Computed values

YScO3/KTa0.75Nb0.25O3 on SrTiO3(001); a dielectric-dependent hybrid + SOC (remark: this method failed a lab check: barrier for electrons); E_c(KTa0.75Nb0.25O3) - E_c(YScO3): -3.299 eV
AlSb0.375As0.625/CdSe0.875S0.125 heterostructure on GaAs0.3125Sb0.6875(110); HSE06 + SOC (remark: this method failed a lab check: barrier for electrons); E_c(CdSe0.875S0.125) - E_c(AlSb0.375As0.625): -1.033 eV
Al0.25Ga0.75As0.625P0.375/Ga0.75Al0.25As heterostructure on GaAs(001); HSE06 + SOC; E_c(Ga0.75Al0.25As) - E_c(Al0.25Ga0.75As0.625P0.375): -0.113 eV; E_v(Al0.25Ga0.75As0.625P0.375) - E_v(Ga0.75Al0.25As): -0.111 eV; calculated band gap of Al0.25Ga0.75As0.625P0.375: 1.847 eV; calculated band gap of Ga0.75Al0.25As: 1.623 eV
InP/Ga0.625In0.375As heterostructure on InP(110); HSE06 + SOC; E_c(Ga0.625In0.375As) - E_c(InP): -0.325 eV; E_v(InP) - E_v(Ga0.625In0.375As): -0.485 eV; calculated band gap of InP: 1.384 eV; calculated band gap of Ga0.625In0.375As: 0.575 eV
Al0.6875Ga0.3125P/GaP on Al0.6875Ga0.3125P(001); HSE06 + SOC; E_c(GaP) - E_c(Al0.6875Ga0.3125P): 0.365 eV; E_v(Al0.6875Ga0.3125P) - E_v(GaP): -0.430 eV; calculated band gap of Al0.6875Ga0.3125P: 2.237 eV; calculated band gap of GaP: 2.172 eV
Ga0.5In0.5P/GaSb0.0625As0.9375 heterostructure on GaAs(001); HSE06 + SOC; E_c(GaSb0.0625As0.9375) - E_c(Ga0.5In0.5P): -0.231 eV; E_v(Ga0.5In0.5P) - E_v(GaSb0.0625As0.9375): -0.575 eV; calculated band gap of Ga0.5In0.5P: 1.940 eV; calculated band gap of GaSb0.0625As0.9375: 1.133 eV
BaSnO3/SrHfO3 heterostructure on SrHfO3(001); a dielectric-dependent hybrid + SOC (remark: this method failed a lab check: barrier for electrons); E_c(SrHfO3) - E_c(BaSnO3): 3.248 eV
Ga0.3125In0.6875Sb/Ga0.0625In0.9375Sb heterostructure on Ga0.0625In0.9375Sb(001); HSE06 + SOC (remark: a layer has next to no gap); E_c(Ga0.0625In0.9375Sb) - E_c(Ga0.3125In0.6875Sb): 0.071 eV; E_v(Ga0.3125In0.6875Sb) - E_v(Ga0.0625In0.9375Sb): 0.070 eV; calculated band gap of Ga0.3125In0.6875Sb: -0.077 eV; calculated band gap of Ga0.0625In0.9375Sb: 0.063 eV
Mg0.3125Cd0.6875S/Zn0.375Cd0.125Mg0.5S heterostructure on GaAs(001); HSE06 + SOC; E_c(Zn0.375Cd0.125Mg0.5S) - E_c(Mg0.3125Cd0.6875S): 0.673 eV; E_v(Mg0.3125Cd0.6875S) - E_v(Zn0.375Cd0.125Mg0.5S): 0.200 eV; calculated band gap of Mg0.3125Cd0.6875S: 2.682 eV; calculated band gap of Zn0.375Cd0.125Mg0.5S: 3.556 eV
GaSb0.6875As0.3125/Al0.3125Ga0.6875As0.4375Sb0.5625 heterostructure on InP(001); HSE06 + SOC; E_c(Al0.3125Ga0.6875As0.4375Sb0.5625) - E_c(GaSb0.6875As0.3125): 0.210 eV; E_v(GaSb0.6875As0.3125) - E_v(Al0.3125Ga0.6875As0.4375Sb0.5625): 0.265 eV; calculated band gap of GaSb0.6875As0.3125: 0.652 eV; calculated band gap of Al0.3125Ga0.6875As0.4375Sb0.5625: 1.127 eV
Al0.1875In0.8125As/InP0.875As0.125 heterostructure on InP(001); HSE06 + SOC; E_c(InP0.875As0.125) - E_c(Al0.1875In0.8125As): 0.145 eV; E_v(Al0.1875In0.8125As) - E_v(InP0.875As0.125): 0.338 eV; calculated band gap of Al0.1875In0.8125As: 0.751 eV; calculated band gap of InP0.875As0.125: 1.234 eV
Cd0.9375Hg0.0625S/Hg0.375Mg0.625S0.8125Te0.1875 heterostructure on Cd0.9375Hg0.0625S(001); HSE06 + SOC; E_c(Hg0.375Mg0.625S0.8125Te0.1875) - E_c(Cd0.9375Hg0.0625S): 0.221 eV; E_v(Cd0.9375Hg0.0625S) - E_v(Hg0.375Mg0.625S0.8125Te0.1875): -0.379 eV; calculated band gap of Cd0.9375Hg0.0625S: 1.976 eV; calculated band gap of Hg0.375Mg0.625S0.8125Te0.1875: 1.818 eV
Ga0.5625In0.4375P/In0.1875Ga0.8125P0.8125Sb0.1875 heterostructure on GaAs(001); HSE06 + SOC; E_c(In0.1875Ga0.8125P0.8125Sb0.1875) - E_c(Ga0.5625In0.4375P): 0.100 eV; E_v(Ga0.5625In0.4375P) - E_v(In0.1875Ga0.8125P0.8125Sb0.1875): -0.371 eV; calculated band gap of Ga0.5625In0.4375P: 1.955 eV; calculated band gap of In0.1875Ga0.8125P0.8125Sb0.1875: 1.684 eV
KTaO3/La0.5Y0.5Al0.25Sc0.75O3 heterostructure on PrScO3(001); a dielectric-dependent hybrid + SOC (remark: this method failed a lab check: barrier for electrons); E_c(La0.5Y0.5Al0.25Sc0.75O3) - E_c(KTaO3): 2.605 eV
In0.4375Al0.3125Ga0.25P/GaAs heterostructure on GaAs0.75P0.25(001); HSE06 + SOC; E_c(GaAs) - E_c(In0.4375Al0.3125Ga0.25P): -0.143 eV; E_v(In0.4375Al0.3125Ga0.25P) - E_v(GaAs): -0.680 eV; calculated band gap of In0.4375Al0.3125Ga0.25P: 2.184 eV; calculated band gap of GaAs: 1.361 eV
In0.25Ga0.75As0.6875Sb0.3125/In0.125Al0.875As0.6875Sb0.3125 on InP(001); HSE06 + SOC; E_c(In0.125Al0.875As0.6875Sb0.3125) - E_c(In0.25Ga0.75As0.6875Sb0.3125): 0.614 eV; E_v(In0.25Ga0.75As0.6875Sb0.3125) - E_v(In0.125Al0.875As0.6875Sb0.3125): 0.420 eV; calculated band gap of In0.25Ga0.75As0.6875Sb0.3125: 0.550 eV; calculated band gap of In0.125Al0.875As0.6875Sb0.3125: 1.584 eV
ZnTe0.25S0.75/MgS heterostructure on GaAs(001); HSE06 + SOC; E_c(MgS) - E_c(ZnTe0.25S0.75): 0.490 eV; E_v(ZnTe0.25S0.75) - E_v(MgS): 1.832 eV; calculated band gap of ZnTe0.25S0.75: 2.212 eV; calculated band gap of MgS: 4.534 eV
In0.8125Al0.1875As0.0625P0.9375/In0.6875Ga0.3125As0.125P0.875 heterostructure on GaAs(110); HSE06 + SOC; E_c(In0.6875Ga0.3125As0.125P0.875) - E_c(In0.8125Al0.1875As0.0625P0.9375): -0.147 eV; E_v(In0.8125Al0.1875As0.0625P0.9375) - E_v(In0.6875Ga0.3125As0.125P0.875): -0.106 eV; calculated band gap of In0.8125Al0.1875As0.0625P0.9375: 1.771 eV; calculated band gap of In0.6875Ga0.3125As0.125P0.875: 1.518 eV
LaGa0.75Sc0.25O3/LaAl0.25Sc0.75O3 on LaGa0.75Sc0.25O3(001); a dielectric-dependent hybrid + SOC (remark: this method failed a lab check: barrier for electrons); E_c(LaAl0.25Sc0.75O3) - E_c(LaGa0.75Sc0.25O3): -0.091 eV
Ge0.65625Si0.34375/Ge0.8125Si0.1875 heterostructure on Ge(001); HSE06 + SOC; E_c(Ge0.8125Si0.1875) - E_c(Ge0.65625Si0.34375): 0.171 eV; E_v(Ge0.65625Si0.34375) - E_v(Ge0.8125Si0.1875): -0.084 eV; calculated band gap of Ge0.65625Si0.34375: 0.737 eV; calculated band gap of Ge0.8125Si0.1875: 0.824 eV
Hg0.1875Cd0.8125S0.5625Te0.4375/GaSb heterostructure on GaSb(110); HSE06 + SOC (remark: this method failed a lab check: barrier for electrons); E_c(GaSb) - E_c(Hg0.1875Cd0.8125S0.5625Te0.4375): 0.601 eV
GaP/Al0.3125Ga0.6875P on GaP(001); HSE06 + SOC; E_c(Al0.3125Ga0.6875P) - E_c(GaP): -0.183 eV; E_v(GaP) - E_v(Al0.3125Ga0.6875P): 0.182 eV; calculated band gap of GaP: 2.218 eV; calculated band gap of Al0.3125Ga0.6875P: 2.218 eV
Ga0.25In0.75Sb/InSb0.9375As0.0625 heterostructure on In0.75Al0.25Sb(110); HSE06 + SOC (remark: a layer has next to no gap); E_c(InSb0.9375As0.0625) - E_c(Ga0.25In0.75Sb): 0.013 eV; E_v(Ga0.25In0.75Sb) - E_v(InSb0.9375As0.0625): -0.030 eV; calculated band gap of Ga0.25In0.75Sb: 0.048 eV; calculated band gap of InSb0.9375As0.0625: 0.032 eV
ZnTe0.3125Se0.6875/Hg0.4375Zn0.5625S0.5625Se0.4375 heterostructure on ZnTe0.3125Se0.6875(001); HSE06 + SOC; E_c(Hg0.4375Zn0.5625S0.5625Se0.4375) - E_c(ZnTe0.3125Se0.6875): -0.997 eV; E_v(ZnTe0.3125Se0.6875) - E_v(Hg0.4375Zn0.5625S0.5625Se0.4375): 0.460 eV; calculated band gap of ZnTe0.3125Se0.6875: 1.869 eV; calculated band gap of Hg0.4375Zn0.5625S0.5625Se0.4375: 1.333 eV